First-principles data

When an O atom (neighbours Ga at 1.88 Å (which has 4 O), Zn at 1.91 Å (5 O), In at 2.06 Å (5 O); 2.45 Å from the defect) at an O vacancy holding one H (charge -1; as H on metal; the missing O was bonded to 1 In, 1 Ga and 2 Zn; nearest metals Zn at 1.9 Å, Ga at 1.9 Å, In at 2.3 Å, Zn at 2.4 Å and Ga at 3.5 Å) in a-InGaZnO₄ at a low density of 5.53 g/cm³ is calculated with DFT-r2SCAN (remark: not checked against measurements; a learned potential made the glass; it may ionize in a larger cell; metals trap two of the electrons, and in HSE06 such forms are almost never as stable as charge +1; without the cell's charged background, about 0.2 eV higher per unit of positive charge; with the core hole its sign may differ), the initial-state chemical shift of the O 1s binding energy from its mean in the defect-free film is -0.55 eV and the initial-state oxygen 1s core-electron binding energy minus that of the same atom without the defect is -0.72 eV.